DFT results

We ran rev-vdW-DF2//r2SCAN+rVV10 on the reaction Hf(NMe2)4 → C8H23HfN4* + H* (by C-H scission; Hf(NMe2)4 = tetrakis(dimethylamido)hafnium) at a full inhibitor layer of benzenethiol (bound by PhSH → C6H5* + S* + ½ H2; 1.9 per nm²) on clean (0001) surface of ruthenium (1.57 nm² surface unit cell) (remark: not checked against measurements; the inhibitors move aside, over an unknown barrier) and found that its transition-state energy relative to the separated reactants is 0.58 eV, its Ea from the adsorbed state is 1.33 eV, its ΔETS = ETS(with inhibitor) − ETS(without inhibitor), best site on each surface is 3.42 eV and its ΔEr for forming the adsorbed products from the non-interacting reactants is -0.21 eV.
We ran scalar-relativistic r2SCAN on an isolated neutral F–Ne atom pair (unrestricted formalism, lowest electronic state obtained) and found that its total spin squared ⟨S²⟩ at an interatomic distance of 2.2 Å is 0.75 and its total spin squared ⟨S²⟩ at an interatomic distance of 2.4 Å is 0.75.
We ran HSE06 (partly with r2SCAN force constants) + T-matrix and Boltzmann transport on chlorine at a substitutional site in cubic diamond (carbon) (1×10²⁰ cm⁻³ of defects in the +1 charge state, neglecting phonon-carrier scattering) (remark: the same calculation in r2SCAN missed its lab check on dopants that give free carriers; from a small supercell, whose images affect the defect strongly) and found that its κ_lat at 300 K with the defects modeled as pure mass disorder is 991 W m⁻¹ K⁻¹ and its κL (300 K, defect IFC perturbation only) is 605 W m⁻¹ K⁻¹.
We ran r2SCAN meta-GGA on silicon-doped germanium (Fd-3m) with a substitutional dopant concentration of 2.0×10²⁰ cm⁻³ (0.463 at.%) (periodically repeated neutral dopants, lattice constants fixed at the undoped r2SCAN values, no SOC, L-point conduction band edge) (remark: not checked against measurements) and found that its zone-folding-corrected conduction-band group velocity relative to the undoped band's, at the Fermi level that one electron per dopant would give is 1, its unfolded CB spectral weight at EF assuming 1 e⁻ per dopant is 100 %, its contribution of silicon orbitals to the conduction band at the hypothetical Fermi surface for one electron per dopant is 0.4 % and its pre-doping CB weight on the replaced atom at EF for 1 e⁻ per dopant is 0.5 %.
We ran HSE06 + transition-state theory with a kT/h prefactor on an O vacancy near the interface of amorphous HfO2 on amorphous In2O3 (0.6 Å into the amorphous In2O3 from interface 1, total charge +2, reaction: H in the O vacancy + H on a nearby anion → the vacancy + H2) (remark: one path at one site in one model; the reactants have a lower arrangement; not checked against measurements) and found that its log10 kf (kf in s⁻¹, ZPE-corrected) at 125 °C is 4.4 and its log10 kf (kf in s⁻¹, ZPE-corrected) at 400 °C is 8.1.
We ran PBE0-D3(BJ) on the gas-phase reaction TeClI → TeCl + I and found that its Te-I bond distance to the departing ligand in the reactant complex is 2.670 Å, its total WMBO to the leaving ligand is 1.01, its relaxed force constant of the breaking bond is 171 N/m, its net Bader charge on the leaving group in the reactant is -0.17 e and its electronic dissociation energy to frozen fragments is 215 kJ mol⁻¹.
We ran r2SCAN+rVV10 on MeOH adsorbed on Si(100)-(2×1), with one Cl on each dimer atom (not dissociated, surface concentration 0.85E14 cm-2) and found that its closest-contact distance between adsorbate H and surface Cl atoms not bonded to each other is 2.79 Å, its largest change in d(O–H) from the free to the adsorbed molecule is 0.002 Å, its largest change in d(C–H) from the free to the adsorbed molecule is 0.001 Å and its largest change in d(C–O) from the free to the adsorbed molecule is 0.000 Å.
We ran ωB97M-V//ωB97X-D3(BJ) on gaseous NCl3 (name: nitrogen trichloride) and found that its cation energy change on optimisation from the neutral molecule's geometry is -0.86 eV and its change in the anion's energy on relaxing from the neutral's geometry (the anion is much stretched) is -1.41 eV.
When SiCl2F2 adsorbed on the Si-terminated C54 TiSi2(111) surface is calculated with RPBE//rev-vdW-DF2 (remark: the same calculation in rev-vdW-DF2 missed its lab check), the binding energy to the surface (negative if bound) is 0.17 eV and the ΔEf [HF(g)/SiH4(g)/HCl(g)/H2(g) reference] is -3.52 eV.
When the etch step (*O)3Si(CH3) + H2O(g) → (*O)2Si(CH3)(OH) + *OH (H2O breaking the Si-O back bond) on amorphous SiO2 with 4.1 Si-CH3 per nm² (at the Si that starts bonded to O at 1.61, O at 1.64, O at 1.66 and C at 1.84 Å, whose 1.66 Å bond breaks, 1.45 nm² cell) is calculated with RPBE//r2SCAN+rVV10 (remark: not checked against measurements; one patch of a glass that a learned potential made; one site of one small amorphous model), the ΔE_ads prior to reaction (< 0 when bound) is -0.10 eV and the reaction energy E_rxn of product formation at the best site located, referenced to infinitely separated reactants is -1.13 eV.
We ran LAK on r2SCAN geometries on an O atom (bonded to 2 In and 2 Zn at 1.96 to 2.18 Å) in amorphous In-Zn oxide (In:Zn = 1:5) (defect-free, quenched sample 1) (remark: such values missed their lab check; a learned potential made the glass) and found that its ¹⁷O C_Q is 1.48 MHz.
We ran harmonic transition-state theory on rev-vdW-DF2 on the reaction NCCN* → 2 CN* on Rh(211) (remark: this method missed its lab check on barriers) and found that its log10(kf/s⁻¹) at 200 °C is 10.6, its log10(kf/s⁻¹) at 300 °C is 11.0, its log10(kf/s⁻¹) at 400 °C is 11.3 and its log10 of the backward rate constant in site⁻¹ s⁻¹ at 300 °C and unit coverages is -5.3.